We ran r²SCAN+rVV10 on the (110) face of Pt3O4 (Pm-3n) and found that its surface formation energy is 1.8 J/m2.

When the (10-11) face of Ni3Sn-type ZrNi3 (spin-unpolarized) is calculated with r²SCAN, the surface formation energy is 2.5 J/m2.